First-principles data

Crystal	Symmetry	Case	Functional	Remark	Result
gas-phase reaction cymene → cyclo[C(C(CH3)2)CHCHC(CH3)CHCH] + H	-	cymene: p-cymene	a collision-limit estimate on ωB97M(2)//PBE0-D3(BJ) with Lindemann falloff	not checked against measurements	log10 of an upper bound on the rate constant in s⁻¹ (300 °C, in 100 Pa of N2) -16.4
the gas-phase dissociative ionization e⁻ + SnF2(NH2)2 → SnF(NH2)2 + F⁺ + 2 e⁻	-	-	r2SCAN-D4//ωB97X-D3(BJ)	not checked against measurements	thermochemical threshold energy at 0 K 22.24 eV
amorphous multicomponent oxide with In, Ga and Zn cations in a mole ratio of 3:1:2	-	In atom (neighbours O at 2.08, 2.08, 2.11 and 2.14 Å; H at 1.97 Å; nearest metal In at 3.00 Å; 1.97 Å from the defect) at interstitial H (charge 0; as H on metal; nearest metals Zn at 1.9 Å, In at 2.0 Å, Ga at 2.6 Å, In at 2.9 Å and Zn at 3.0 Å)	HSE06 on r2SCAN geometries	a learned potential made the glass; the structure isn't a minimum in HSE06; this method's Ga and In couplings were 30 to 70% too small in two measured radicals; the isotropic part lacks core polarization; this form is never the stable one in HSE06	isotropic ¹¹⁵In hyperfine coupling -330 MHz; principal ¹¹⁵In hyperfine value (smallest in size) -276 MHz; principal ¹¹⁵In hyperfine value (middle in size) -348 MHz; principal ¹¹⁵In hyperfine value (largest in size) -365 MHz
α-cristobalite SiO$_{2}$ (101) with silanol number α$_{OH}$ = 4.9 nm⁻² (single silanols)	-	Si atom (in C6H14NSi; bonded to N and 2 C, and to O of the surface) of the adsorbed product of the step O-H* + SiMe3(NC4H8) → O-SiMe2(NC4H8)* + CH4, adsorbate coverage of 0.61 per nm²	r2SCAN on r2SCAN+rVV10 geometries	the product may have lower forms	Bader charge of Si (ground state) 2.97 e; Bader charge of Si (with the core hole, counting its charge) 2.50 e; adsorbate's gain of Bader electrons with the core hole (which overstates the charge transfer) 0.21
rutile TiO$_{2}$	P4$_{2}$/mnm, no. 136	As at an interstitial site ($\mathrm{As_{i}}$)	r2SCAN with HSE06 band edges	a lower state may be missing; a charge may not be stable; the host's gap is unsure	transition level above valence band (+3/+1) 3.16 eV; transition level below conduction band (+3/+1) 0.21 eV
beta-Si$_{3}$N$_{4}$	P6$_{3}$/m, no. 176	defect pair of P incorporated on the Si sublattice and H at an interstitial site ($\mathrm{P_{Si}}$–$\mathrm{H_{i}}$), charge -2, C1 symmetry, local vibrational mode: the 2nd highest of 2, a bend or wag of H across its bond to N	DFT-r2SCAN	-	harmonic wavenumber 1217 cm-1; harmonic wavenumber (¹⁵N in place of ¹⁴N at an N 1.02 Å from the defect's H) 1206 cm-1
a-In-Ga-Zn-O (In:Ga:Zn = 5:1:6) containing an H_i defect	-	E$_{F}$ at CBM, ½H$_{2}$ as reference state, 162-atom structure no. 3	HSE06 (relaxed in HSE06)	a learned potential made the glass; not checked against measurements	formation energy at the most stable site (charge +1) -1.38 eV; formation energy at the most stable site (charge -1, counting only the hydride at -1) 0.79 eV
aqueous-phase oxidation by H$_{2}$SO$_{5}$ of the Si-H bond in silicon modeled as a Si(SiH$_{3}$)$_{3}$-H cluster	-	concerted oxidation pathway, 3 extra explicit waters, 1 mol L⁻¹ pre-associated etchant	LC-ωPBE-D3(BJ)/SMD//B3LYP-D4	this method missed its lab check; the change with temperature is unreliable; B3LYP-D4 and ωB97M-V disagree, so the saddle may be misplaced	log10 of the Eyring rate per bond in s⁻¹ (80 °C, 1 mol/L of preassociated etchant) -11.8; log10 of the Eyring rate per bond in s⁻¹ (130 °C, 1 mol/L of preassociated etchant) -9.7